Calculations on a P_C center in Ti3Hf2C2N3 (I4/mmm) (25% P doping) with LDA yield a density of states within about 0.4 eV of the Fermi level of 0.390 states/eV per atom.
Calculations on the (11-20) surface of CuAlNCl (P3m1) (6.5 Å film) with GGA-PBE yield a surface energy of 0.76 J/m2.
With HSE06@PBE, we obtain for Ga2AlAs2Sb (I-4m2) a calculated smallest direct gap of 0.800 eV.
Calculations on N substituting for O (site 4 of 4) in ZnSiO3 (Imm2) (8.33% N) with r²SCAN yield a lattice constant a of 2.758 Å, a lattice constant b of 10.84 Å, a lattice constant c of 5.881 Å, a mean distance from the doped site to its 3 nearest neighbours of 1.809 Å and a change in volume per atom of 1.063 %.